Simulation summary

## CsRbSb2S4 in C2
r²SCAN+D4+SOC results
remark: doubtful: it includes the strain energy of another functional's geometry
formation energy: -0.89 eV per atom

## Fe3Ga2SiGe3 in Cmcm
HSE06 hybrid DFT results
remark: doubtful: it includes the strain energy of another functional's geometry
formation energy: 0.32 eV per atom

## Sr3PbGe2Se8 in C2
DFT (PBEsol) results
formation energy: -1.07 eV per atom

## CrBr2 in P42/mnm
PET-OMat-S+D3(BJ) (machine-learned potential) results
formation energy: -0.89 eV per atom
experimental value: CrBr2 (monoclinic, C2/m): formation enthalpy -302.1 kJ/mol, or -1.044 eV/atom (298 K)

## Ag12In3Au in Im-3m
DFT (PBEsol) results
formation energy: -0.06 eV per atom

## BaCu3O4 in Pm-3n
r2SCAN meta-GGA results
formation energy: -1.07 eV per atom

## La3PSe2 in C2/m
r²SCAN+SOC results
remark: doubtful: it includes the strain energy of another functional's geometry
formation energy: -2.18 eV per atom

## Co3Ga2Al2 in R-3m
PET-OMat-S (machine-learned potential) results
formation energy: -0.39 eV per atom

## Pb4S3Se in Pmmn
PET-OMat-S (machine-learned potential) results
formation energy: -0.55 eV per atom

## Ba3CaMg in Cmcm
DFT (PBEsol) results
formation energy: 0.03 eV per atom

## PtNiS4 in P2/m, 2D sheet, layer count 1
r²SCAN+D3(BJ) results
formation energy: -0.34 eV per atom

## Zr4PdAu in P4/mmm
HSE06 hybrid DFT results
remark: doubtful: it includes the strain energy of another functional's geometry
formation energy: -0.51 eV per atom

## Sr2Y2Au2Se3S3 in Pm
PET-OMAD-S (machine-learned potential) results
formation energy: -1.52 eV per atom

## Li5Cu in Amm2
PET-MAD-S 1.6 (machine-learned potential) results
formation energy: 0.05 eV per atom

## Cs2K2Na4TeSe3 in Pm
DFT-LDA results
remark: doubtful: it includes the strain energy of another functional's geometry
formation energy: -1.20 eV per atom

## Zr3Nb3Au2 in R32
HSE06 hybrid DFT results
remark: doubtful: it includes the strain energy of another functional's geometry
formation energy: -0.25 eV per atom